r2SCAN+SOC run on C₉H₁₁N₃O₄ (P2₁) finished: valence spin splitting = 0.00 meV, conduction spin splitting = 0.00 meV
hybrid DFT (HSE06) run on RbPuCl₅ (C2/c) finished: theoretical least direct gap = 2.49 eV
DFT (r2SCAN) run on K2Na2NpO4 (C2/m) finished: sizes of spin moments (with spin-orbit coupling, Np) = 2.42 μB
r2SCAN+rVV10 run on AlH5C6OCl2 (P-1) finished: electron mass (at 20° from a) = 1.1 m_e, electron mass (along [1−11]) = 2.2 m_e, electron mass (at 25° from [111]) = 7.8 m_e
r2SCAN+rVV10 run on Ta2NiTe6 (C2/m) finished: resistivity times mean free path along worst axis = 351 ×10⁻¹⁶ Ω m²
DFT (r2SCAN) run on ScTi₂S₄ (C2/m) finished: nearest neighbours (Ti–S) = 2.42 Å, nearest neighbours (Sc–S) = 2.56 Å
r2SCAN+rVV10 run on Sr3Sn2As4 (P21/c) finished: mean Bader basin volume (Sr) = 20.5 Å³, mean Bader basin volume (Sn) = 24.7 Å³, mean Bader basin volume (As) = 38.6 Å³
r2SCAN+rVV10 run on C₂₀H₂₀N₄ (P1̄) finished: electron density of states mass = 5.2 m_e, effective density of conduction states at 300 K = 3e+20 per cm³, distance to the next conduction band = 0.07 eV, hole mass = 17 m_e, hole density of states mass = 12 m_e, effective density of valence states at 300 K = 1.1e+21 per cm³
r2SCAN+U run on CrSbO₄ (I4̄m2) finished: mean Bader charge (Cr) = 1.91 e, mean Bader charge (Sb) = 3.11 e, mean Bader charge (O) = -1.26 e
hybrid DFT (HSE06) run on PrUO₄ (R3̄m) (remark: 4f levels left out) finished: theoretical least direct gap = 2.93 eV
r2SCAN+rVV10 run on Tl₂AgBrCl₂ (Cmcm) finished: field gradient Vzz (Tl) = -9.26 ×10²¹ V/m², field gradient's asymmetry (Tl) = 0.69, field gradient Vzz (Ag) = -5.50 ×10²¹ V/m², field gradient's asymmetry (Ag) = 0.31, field gradient Vzz (Br) = 14.0 ×10²¹ V/m², field gradient's asymmetry (Br) = 0.78
DFT (r2SCAN) run on Sc₃MoB₇ (Cmcm) finished: plasma frequency = 1.79 eV, rms Fermi velocity = 3.05 ×10⁵ m/s, resistivity times mean free path = 50.8 ×10⁻¹⁶ Ω m², lowest plasma frequency = 1.51 eV, highest plasma frequency = 2.13 eV, resistivity times mean free path along best axis = 37.7 ×10⁻¹⁶ Ω m²
r2SCAN+rVV10 run on C20H28CoN4O12 (P-1) finished: formation energy = -0.5 eV/atom
r2SCAN+rVV10 run on Rb₃HoSc₂S₆ (C2/m) finished: mean Bader charge (Rb) = 0.79 e, mean Bader charge (Ho) = 1.96 e, mean Bader charge (Sc) = 1.90 e, mean Bader charge (S) = -1.36 e
hybrid DFT (HSE06) run on TlMgTiCl₆ (Cc) finished: sizes of the largest moments within atomic spheres (Ti) = 0.83 μB
r2SCAN+SOC run on ordered TlBr₀.₅Cl₀.₅ (P4/mmm) finished: valence spin splitting = 0.00 meV, valence spin splitting coefficient α = 0.00 eV Å, conduction spin splitting = 0.00 meV, conduction spin splitting coefficient α = 0.00 eV Å
DFT (r2SCAN) run on Th₂NbB₆C₃ (P6/mmm) finished: reflectance (450 nm) = 40 %, reflectance (550 nm) = 42 %, reflectance (633 nm) = 55 %, reflectance (650 nm) = 54 %
DFT (r2SCAN) run on Mg₃ZrRh₂ (Amm2) finished: absorption of a small sphere in water (400 to 700 nm) = 15 μm²/μm³, absorption of a small sphere in water (700 to 1350 nm) = 5.3 μm²/μm³
DFT (r2SCAN) run on Ca₄Ni₂CuC₅ (C2/m) finished: bulk modulus = 82 GPa
r2SCAN+rVV10 shifted to the HSE06 gap run on Ga2PaBr6 (R-3) finished: refractive index at long wavelengths = 1.94, electronic permittivity = 3.75, refractive index at 589 nm = 1.99, birefringence at long wavelengths = 0.004, birefringence at 589 nm = 0.005, Abbe number = 27
DFT (r2SCAN) run on PdPt₅ (P4/mmm) finished: absorption of a small sphere in water (400 to 700 nm) = 11 μm²/μm³, absorption of a small sphere in water (700 to 1350 nm) = 1.9 μm²/μm³
DFT (r2SCAN) run on BiGaO₃ (R3c) finished: electron effective mass = 0.56 m_e
r2SCAN+rVV10 run on OsBrCl₆ (C2/c) finished: theoretical least direct gap = 0.81 eV, theoretical band gap with spin-orbit coupling = 0.72 eV
hybrid DFT (HSE06) run on Na₃Ce₃CrO₈ (R3̄m) finished: sizes of the largest moments within atomic spheres (Cr) = 2.55 μB, sizes of the largest moments within atomic spheres (Ce) = 0.62 μB
DFT (r2SCAN) run on Y₅IrAu₄ (P4/mmm) finished: absorption of a small sphere in water (400 to 700 nm) = 28 μm²/μm³, absorption of a small sphere in water (700 to 1350 nm) = 6.7 μm²/μm³
DFT (r2SCAN) run on TiTaNiAu (P4mm) finished: states at the Fermi level = 0.48 per eV per atom
r2SCAN shifted to the HSE06 gap run on Sr₂ZnTeS₅ (Cmc2₁) finished: refractive index at 589 nm (along a) = 3.99, refractive index at 589 nm (along b) = 3.08, refractive index at 589 nm (along c) = 3.26
DFT (r2SCAN) run on Ba₂Pt₃AgSi₄ (P4̄m2) finished: reflectance (450 nm) = 43 %, reflectance (550 nm) = 56 %, reflectance (633 nm) = 62 %, reflectance (650 nm) = 63 %
r2SCAN+U run on Na4UMo4O16 (I41/a) finished: volume = 15 Å³/atom
r2SCAN shifted to the HSE06 gap run on RbTl4F5 (I4/m) finished: refractive index at 589 nm (across c) = 2.00, refractive index at 589 nm (along c) = 2.01
r2SCAN+SOC run on Pa2PoO7 (R-3m) finished: valence spin splitting = 0.00 meV, valence spin splitting coefficient α = 0.00 eV Å, conduction spin splitting = 0.00 meV, conduction spin splitting coefficient α = 0.00 eV Å
DFT (r2SCAN) run on Sc₄AgIn₃ (P4/mmm) finished: magnetic moment = 0.0 μB/atom